Calculated properties

With r2SCAN+SOC, we obtain for Pb substituting for Ta in TaMoN in P4/nmm (1 in 8) a substitution energy E_sub of 6.2 eV.